Calculated properties

Cu2AgNi3 in P3m1 / DFT (PBEsol) / energy of formation 0.14 eV per atom